First-principles data

rev-vdW-DF2 run on Ni5AlSe2 in I4/mmm, +1.5% (001) biaxial strain finished: reflectance (589 nm) = 61.21 %, RI at 589 nm = 2.555, extinction coefficient at 589 nm = 3.703, RI at 193 nm = 1.694, extinction coefficient at 193 nm = 1.607